DFT results

At the DFT-HSE06 level, Mn substituting for Pb in rock-salt PbTe (space group Fm-3m) (1 in 16) shows a net magnetic moment of the simulation cell (spin only) of 5 μ_B and a largest local spin magnetic moment μ_spin of 4.722 μ_B.

According to DFT-r2SCAN, aluminum replacing zinc (4-fold site) in CrZnSF5 (space group P1) (1 in 4) (remark: doubtful: the run may have ended in a false, metastable or unconverged electronic or spin state) has a net magnetic moment of the simulation cell (spin only) of 13 μ_B.

According to DFT-r2SCAN, a neutral oxygen vacancy (site 2 of 4) in RbEuS2O8 (space group C2/c) (48-atom cell) has a net magnetic moment of the simulation cell (spin only) of 26 μ_B and a largest local spin magnetic moment μ_spin of 6.243 μ_B.

At the DFT (LDA) level, chromium replacing boron in c-boron monophosphide (1 in 27) shows a net magnetic moment of the simulation cell (spin only) of 1 μ_B and a largest local spin magnetic moment μ_spin of 1.230 μ_B.

At the DFT-r2SCAN level, a neutral sodium vacancy (site 1 of 2) in Na2MnZrSe4 (space group P2/m) (32-atom cell) (remark: not the ground state) shows a net magnetic moment of the simulation cell (spin only) of 19 μ_B and a largest local spin magnetic moment μ_spin of 4.431 μ_B.

At the LDA+U level, copper replacing manganese in MnSnF6 (space group P-1) (1 in 4) shows a net magnetic moment of the simulation cell (spin only) of 4 μ_B and a largest local spin magnetic moment μ_spin of 4.665 μ_B.

At the N12 level, palladium replacing aluminum in aluminium nitride (AlN) (space group F-43m) (1 in 27) shows a net magnetic moment of the simulation cell (spin only) of 3 μ_B and a largest local spin magnetic moment μ_spin of 1.084 μ_B.

According to EV93, Se substituting for O in SrB2MnO6 (space group R-3) (1 in 24) has a net magnetic moment of the simulation cell (spin only) of 12 μ_B and a largest local spin magnetic moment μ_spin of 2.870 μ_B.